DFT results

| crystal | system | theory | remark | energy change on adsorption ΔE [eV] |
|---|---|---|---|---|
| clean InSb(110) surface | reaction As2(g) → As2* (adsorption of a growth species), 1.80 nm² slab cell | rev-vdW-DF2//r²SCAN+rVV10 | not checked against measurements; includes a rearrangement of the surface | -1.26 |